Computed values

With r²SCAN, we obtain for AgAl5 (No. 2) an elastic constant (C11) of 159 GPa, an elastic constant (C12) of 62.6 GPa, an elastic constant (C13) of 69.3 GPa, an elastic constant (C22) of 145 GPa, an elastic constant (C23) of 72.2 GPa and an elastic constant (C33) of 147 GPa.